InBN2 [P-4m2], at 4.5 GPa by HSE06@PBE -> computed lowest direct bandgap 2.034 eV